First-principles data

Compound, Space group, Case, Method, Surface energy per unit area [J m-2]
orthorhombic GeLa3Pd3 (010), No. 44, film 8.6 angstroms in thickness, SevenNet-l3i5 (machine-learned potential), 0.75